Computed values

crystal, case, functional, remark, activation energy from the adsorbed state [eV], energy of the transition state with respect to the infinitely separated reactants [eV], "activation barrier for the reverse reaction, starting from the adsorbed products [eV]"
α-cristobalite SiO2(101) slab with 4.9 single Si–OH groups per square nanometer of surface, "reaction O-WF5* + MeOH → O-WF4(OMe)* + HF (co-reactant's ligand exchange; following O-H* + WF6 → O-WF5* + HF; the grafted W is bonded to one O of the surface), periodic cell with a 1.63 nm² cross section", HSE06-D3(BJ)//r2SCAN+rVV10, r2SCAN+rVV10 missed its lab check on barriers, 1.12, 0.29, 0.95